Calculated properties

r2SCAN+U+rVV10 predicts that CsKMnBr4 (P21/m, #11) has a paramagnetic Curie temperature θp of -4.8 K. r²SCAN gives YCuZnSi2 (I-4m2, #119) an Y 4d PDOS per atom integrated over occupied states of 2.4, an occupied Y 4d band center relative to the Fermi level of -3.45 eV, a Cu 3d PDOS per atom integrated over occupied states of 9.7, an occupied Cu 3d band center relative to the Fermi level of -4.34 eV, a Zn 3d PDOS per atom integrated over occupied states of 9.9 and an occupied Zn 3d band center relative to the Fermi level of -8.65 eV. r²SCAN gives Ag3SiF8 (C222, #21) a principal component of the electric field gradient at the silicon site of 2.02 ×10²¹ V/m² and a Si-site field-gradient asymmetry parameter of 0.08. r²SCAN gives TaW8Mo3 (C2/m) an imaginary dielectric function ε2 (interband only) at 0.5 eV of 30, an imaginary dielectric function ε2 (interband only) at 0.75 eV of 28, an imaginary dielectric function ε2 (interband only) at 1 eV of 25, an imaginary dielectric function ε2 (interband only) at 1.25 eV of 26, an imaginary dielectric function ε2 (interband only) at 1.5 eV of 28 and an imaginary dielectric function ε2 (interband only) at 2 eV of 27. HSE gives AgSiF6 (P-1, #2) a computed E_gap of 2.9 eV. r²SCAN gives TiFeCoNi (Pmmm) an imaginary dielectric function ε2 (interband only) at 3 eV of 23 and an imaginary dielectric function ε2 (interband only) at 5 eV of 8.2. r²SCAN predicts that SrMgZn17 (R3m, #160) has an unscreened Drude plasma energy of 4.94 eV, a lowest principal unscreened plasma frequency of 4.80 eV, a lowest plasmon energy of 11.87 eV, a −ε′/ε″ (633 nm) of 0.63, a total solar absorptance of an opaque surface of 23 % and a luminous transmittance of a 10 nm thick film of 11 %. r2SCAN+rVV10 gives HoInSnCl6 (P312, #149) a hole eff. mass (ab plane) of 1.2 mₑ and a hole effective mass along [001] of 3.5 mₑ. r²SCAN gives InGa8 (I4/mmm) an electronic density of states at the Fermi level N(EF) of 0.33 per eV per atom. r²SCAN gives La2PdPt4Sn3 (P-4m2) a CIE L* of 76, a redness (a*) of -2, a CIE b* of 9 and a CIELAB chroma C* of 9. r2SCAN + SOC gives HfTaFe4 (F-43m) a local orbital moment on Hf for spin quantisation along the a axis of -0.030 μB, a local orbital moment on Ta for spin quantisation along the a axis of -0.029 μB and a local orbital moment on Fe for spin quantisation along the a axis of 0.053 μB. r2SCAN+rVV10 predicts that BaHoAgSe2S (Cmcm, #63) (remark: 4f levels left out) has a computed E_gap of 1.6 eV. HSE predicts that NaYb(SO4)F (C2/c) has a computed minimum direct band gap of 1.90 eV, a computed SOC-corrected band gap of 1.29 eV and a computed lowest direct energy gap with spin–orbit effects of 1.29 eV. r²SCAN gives Ba2TeO5 (C2/c, #15) (remark: elastically unstable) a density ρ of 6.27 g/cm^3. HSE gives Fr2NaDyI6 (Fm-3m, #225) (remark: 4f levels left out) a computed minimum direct band gap of 4.22 eV, a computed SOC-corrected band gap of 3.97 eV and a computed lowest direct energy gap with spin–orbit effects of 3.97 eV. r²SCAN gives TaCrAl (Imma, #74) a DOS(EF) (with SOC) of 0.61 per eV per atom and a cohesive energy Ec including the spin-orbit interaction of 5.05 eV/atom. r2SCAN+U+rVV10 gives NaMn5Br12 (C2/m, #12) a Bader partial charge averaged over Na sites of 0.86 e, a Bader partial charge averaged over Mn sites of 1.37 e and a Bader partial charge averaged over Br sites of -0.64 e. r²SCAN predicts that Sc2Zr4Ti (R3m) has an electron population outside the atomic regions per formula unit of 0.17. HSE predicts that Fr2VSe2S (C2/m, #12) has a computed minimum direct band gap of 2.17 eV, a computed SOC-corrected band gap of 2.08 eV and a computed lowest direct energy gap with spin–orbit effects of 2.16 eV. r2SCAN shifted to the HSE06 gap predicts that NaBaUN3 (C2/c, #15) has a 589 nm index of refraction with vibration direction approximately normal to (100) of 2.42, a refractive index along the b axis at 589 nm of 2.79 and a refractive index n for 589 nm light polarised at 7° to the c axis of 2.92. r2SCAN+rVV10 gives Cs2GdYTe4 (P-3m1, #164) a conduction-band effective mass of 0.56 mₑ. r²SCAN predicts that Sc4CuGa (Cm) has a Sc 3d projected DOS at the Fermi level (states/eV per Sc atom) of 0.57, a Cu 3d projected DOS at the Fermi level (states/eV per Cu atom) of 0.075, a Ga 4s projected DOS at the Fermi level (states/eV per Ga atom) of 0.015 and a Ga 4p projected DOS at the Fermi level (states/eV per Ga atom) of 0.25. r²SCAN predicts that Sr3CaIrO6 (R-3c) has an average Bader volume of Sr of 16.3 Å3, an average Bader volume of Ca of 11.8 Å3, an average Bader volume of Ir of 11.9 Å3 and an average Bader volume of O of 14.0 Å3. r2SCAN+rVV10 predicts that C8H9BCuF6N4 (P4/nbm, #125) has a ΔEf of -0.8 eV/atom. r2SCAN+rVV10 gives K3AlBi2 (Ibam, #72) a computed minimum direct band gap of 0.71 eV and a computed SOC-corrected band gap of 0.34 eV. r²SCAN predicts that K3Ba2PaO6 (C2/m, #12) has an E(VB) − E(VB−1) of 0.00 eV. r²SCAN gives Ba6O5F (C2/m, #12) an unscreened Drude plasma energy of 2.89 eV, a lowest principal unscreened plasma frequency of 2.83 eV, a lowest plasmon energy of 1.55 eV, a spectral width of the transmission window above the plasmon of 3.05 eV, a total solar absorptance of an opaque surface of 65 % and a luminous transmittance of a 10 nm thick film of 98 %. r²SCAN predicts that LiCuThS3 (Cmcm) has an average Bader volume of Li of 4.6 Å3, an average Bader volume of Cu of 13.4 Å3, an average Bader volume of Th of 20.4 Å3 and an average Bader volume of S of 29.9 Å3. r²SCAN gives Au5AlSn2 (C2/m) a computed E_gap of 0.0 eV. r²SCAN gives FeIr2 (C2/m, #12) a single-crystal elastic constant C46 of 9.1 GPa. r²SCAN predicts that ScGa3Al2 (Cmmm, #65) has an imaginary dielectric function ε2 (interband only) at 0.5 eV of 156, an imaginary dielectric function ε2 (interband only) at 0.75 eV of 84, an imaginary dielectric function ε2 (interband only) at 1 eV of 65, an imaginary dielectric function ε2 (interband only) at 1.25 eV of 57, an imaginary dielectric function ε2 (interband only) at 1.5 eV of 49 and an imaginary dielectric function ε2 (interband only) at 2 eV of 41. r2SCAN+U+rVV10 shifted to the HSE06 gap gives RbLiFeBr4 (I-4, #82) an index of refraction at 589 nm for light polarized perpendicular to the c-axis of 1.72 and an index of refraction along c at a wavelength of 589 nm of 1.64.